First-principles data

| compound | symmetry | theory | result |
|---|---|---|---|
| triclinic CuVF₆ | P1̄ | r²SCAN | r2SCAN BTE mean free path Λ50 at 50% thermal conductivity accumulation at 300 K 11.4 nm; r2SCAN BTE 4ph share of heat-carrying phonon scattering at T = 300 K 17.4 % |
| cubic MgHfIr₂ | Fm3̄m | phonons alone in r2SCAN, at 300 K | electronic mean free path ℓ at T = 300 K calculated with r²SCAN 121.9 nm |
| rhombohedral Ti₂Ta₂C₃O | R3̄m | r²SCAN | modulus of rigidity (G) 171 GPa; modulus of elasticity 425 GPa |
| V2P2O7 | C2/c | r²SCAN | formation energy from the elements -2.40 eV/atom |